{"formula": "Ca2Si9B36C", "sg": "Cm", "case": "T = 600 K", "xc": "r²SCAN", "ω at 50% κ_ph accumulation (100 nm grains) [cm⁻¹]": 123, "ω at 90% κ_ph accumulation (100 nm grains) [cm⁻¹]": 267}
{"formula": "Mg2NbN3", "sg": "C2/c", "case": "T = 300 K", "xc": "r²SCAN", "ω at 50% κ_ph accumulation (100 nm grains) [cm⁻¹]": 119, "ω at 90% κ_ph accumulation (100 nm grains) [cm⁻¹]": 298}